Simulation summary

Formula	Case	Method	Mean distance to the closest neighbouring atom [Å]	Distance between the top and bottom atomic planes of the slab [Å]	Minimum distance between any two atoms [Å]
α-lithium metagallate(112̄0)	8.7 Å film	DFT-LDA	1.920	7.175	1.815